Simulation summary

[r2SCAN+rVV10] Ce1 Dy2 Rb3 S6 (space group C2/m): net moment μ_net not counting the dysprosium 4f electrons = 0.00 μB per formula unit